DFT results

C<sub>10</sub>H<sub>16</sub>Cl<sub>4</sub>Se (C2/c)
functional: r2SCAN+rVV10
single-crystal elastic constant C46: -0.2 GPa

MnFe6Ge6 (Immm)
functional: r²SCAN
Mn 3d orbital occupancy per atom: 5.6
centre of gravity of the occupied Mn 3d states with respect to the Fermi energy: -3.40 eV
Fe 3d orbital occupancy per atom: 6.8
centre of gravity of the occupied Fe 3d states with respect to the Fermi energy: -2.92 eV
Ge 4s orbital occupancy per atom: 1.5
centre of gravity of the occupied Ge 4s states with respect to the Fermi energy: -9.38 eV

BaCaGa (C2/m)
functional: r²SCAN
Ba 5p orbital occupancy per atom: 6.0
centre of gravity of the occupied Ba 5p states with respect to the Fermi energy: -14.33 eV
Ga 4s orbital occupancy per atom: 1.7
centre of gravity of the occupied Ga 4s states with respect to the Fermi energy: -5.71 eV
Ga 4p orbital occupancy per atom: 3.0
centre of gravity of the occupied Ga 4p states with respect to the Fermi energy: -1.23 eV

RhAgSn<sub>4</sub> (I4/mcm)
functional: r²SCAN
single-crystal elastic constant C11: 151 GPa
single-crystal elastic constant C12: 42.0 GPa
single-crystal elastic constant C13: 55.4 GPa
single-crystal elastic constant C33: 144 GPa
single-crystal elastic constant C44: 20.9 GPa
single-crystal elastic constant C66: 42.7 GPa

BaAg2SiO4 (I-42m)
functional: r2SCAN shifted to the HSE06 gap
real part of the refractive index at 589 nm with the electric field perpendicular to c: 2.00
refractive index n in the crystallographic c direction at λ = 589 nm: 1.98

CaMg<sub>3</sub>Pd<sub>4</sub> (P4/mmm)
functional: r²SCAN
K<sub>0</sub>: 87 GPa

ScZrCS (P6<sub>3</sub>mc)
functional: r²SCAN
single-crystal elastic constant C11: 299 GPa
single-crystal elastic constant C12: 79.9 GPa
single-crystal elastic constant C13: 78.0 GPa
single-crystal elastic constant C33: 304 GPa
single-crystal elastic constant C44: 116 GPa

Mg<sub>3</sub>Ru<sub>2</sub>CuSn<sub>3</sub> (P-62m)
functional: r²SCAN
spectral reflectance R(λ) at 450 nm: 45 %
spectral reflectance R(λ) at 550 nm: 43 %
spectral reflectance R(λ) at 633 nm: 46 %
spectral reflectance R(λ) at 650 nm: 47 %